Calculated properties

Compound; Space group; Theory; Result
Li₂Mg₄GeAs₂; Imm2; r2SCAN; "density ρ 3.03 g/cm^3; energy relative to the most stable decomposition products 22 meV atom⁻¹; atomization energy per atom 2.87 eV per atom"
YV4Fe8; I4/mmm; r2SCAN; "maximum on-site magnetic moment 2.57 μ_B; spontaneous magnetization 0.73 T; absolute value of the spin polarization at EF 46 %"
RbMnF₄; I4/mcm; PBE; E_form -2.60 eV per atom
CsSrBi; P6̄2m; r2SCAN+rVV10; net magnetic moment μ 0.00 μB per atom